Calculated properties

YScAlN₃ (P3m1), +2.4% axial strain along [11̄00] at fixed cross-section by LDA -> energy relative to the unstrained cell 7.155 meV/atom, uniaxial stress, positive in tension 8.708 GPa